Calculated properties

crystal	space group	functional	remark	result
CaPtIrO6	#163	DFT-r2SCAN	-	average on-site plus induced spin moment μs per Ir 3 Bohr magnetons
Ti2Mo	#139	DFT-r2SCAN	-	average on-site plus induced spin moment μs per Ti 0.44 Bohr magnetons
Fr2MnCl5	I4mm	r2SCAN+U+rVV10	-	average on-site plus induced spin moment μs per Mn 4 Bohr magnetons
Mo5Mn	Cmmm	DFT-r2SCAN	-	average on-site plus induced spin moment μs per Mn 2.23 Bohr magnetons
Mn5FeO12	#12	r2SCAN+U+rVV10	-	average on-site plus induced spin moment μs per Fe 2 Bohr magnetons
PdSnF6	P-31c	DFT-r2SCAN	-	average on-site plus induced spin moment μs per Pd 2 Bohr magnetons
CuCrS2	P3m1	DFT-r2SCAN	-	average on-site plus induced spin moment μs per Cr 3 Bohr magnetons
ScZrFe	#12	DFT-r2SCAN	-	average on-site plus induced spin moment μs per Fe 1.37 Bohr magnetons
NiSnF6	C2/m	r2SCAN+U	-	average on-site plus induced spin moment μs per Ni 2 Bohr magnetons
Co2SbTe	#187	DFT-r2SCAN	-	average on-site plus induced spin moment μs per Co 1.33 Bohr magnetons
CrOF	Cmcm	r2SCAN+U+rVV10	-	average on-site plus induced spin moment μs per Cr 3 Bohr magnetons
Rb2ReF6	#164	DFT-r2SCAN	-	average on-site plus induced spin moment μs per Re 3 Bohr magnetons
NiIn2S4	Imma	DFT-r2SCAN	-	average on-site plus induced spin moment μs per Ni 1.91 Bohr magnetons
TiVSn	#139	DFT-r2SCAN	With all its spins parallel, the crystal lies 75 meV per spin above this order in r2SCAN, which is far less than in the model. So its spins don't follow the model, and none of these values can be relied on	average on-site plus induced spin moment μs per V 1.27 Bohr magnetons
RuPt6Zn	#123	DFT-r2SCAN	-	average on-site plus induced spin moment μs per Ru 2.03 Bohr magnetons
ScTi2Nb	#123	DFT-r2SCAN	-	average on-site plus induced spin moment μs per Ti 1.85 Bohr magnetons
NaPdF4	P21/c	DFT-r2SCAN	-	average on-site plus induced spin moment μs per Pd 1 Bohr magnetons
AgBiF5	C2/c	DFT-r2SCAN	-	average on-site plus induced spin moment μs per Ag 0.90 Bohr magnetons
PtAuF6	C2/c	DFT-r2SCAN	-	average on-site plus induced spin moment μs per Au 1 Bohr magnetons
SrMnO4	P21/c	r2SCAN+U	-	average on-site plus induced spin moment μs per Mn 1 Bohr magnetons
CsCrVCl6	#149	r2SCAN+U+rVV10	-	average on-site plus induced spin moment μs per Cr 3 Bohr magnetons; average on-site plus induced spin moment μs per V 3 Bohr magnetons
Pb5MnSb2O11	#63	r2SCAN+U	-	average on-site plus induced spin moment μs per Mn 5 Bohr magnetons
CrV2O6	#136	DFT-r2SCAN	-	average on-site plus induced spin moment μs per Cr 2.77 Bohr magnetons; average on-site plus induced spin moment μs per V 0.61 Bohr magnetons
ferrous chloride (FeCl2)	#12	r2SCAN+U+rVV10	-	average on-site plus induced spin moment μs per Fe 4 Bohr magnetons
BaLaMn2O5	P4/mmm	DFT-r2SCAN	-	average on-site plus induced spin moment μs per Mn 4.34 Bohr magnetons
Ba2InMoO6	I4/mmm	r2SCAN+U	-	average on-site plus induced spin moment μs per Mo 1 Bohr magnetons
Ba3Mn2WO9	#164	DFT-r2SCAN	-	average on-site plus induced spin moment μs per Mn 3.99 Bohr magnetons
CsGdMnSe3	#63	DFT-r2SCAN	-	average on-site plus induced spin moment μs per Gd 6.98 Bohr magnetons; average on-site plus induced spin moment μs per Mn 4.86 Bohr magnetons
Na2TlMnI6	#146	DFT-r2SCAN	-	average on-site plus induced spin moment μs per Mn 4.05 Bohr magnetons
CsGdFeO3	P21/m	DFT-r2SCAN	-	average on-site plus induced spin moment μs per Gd 6.96 Bohr magnetons; average on-site plus induced spin moment μs per Fe 3.9 Bohr magnetons
In3MoO7	#4	DFT-r2SCAN	-	average on-site plus induced spin moment μs per Mo 0.99 Bohr magnetons
CuMoO4	P2/c	r2SCAN+U	-	average on-site plus induced spin moment μs per Cu 1 Bohr magnetons